Q: What does r2SCAN meta-GGA give for the Pd_{Mg} defect in MgO (space group Fm-3m) (neutral charge state, spin magnetic moment 2 μ_B)?
A: The off-centre shift of palladium relative to the lattice site is 0.00 Å.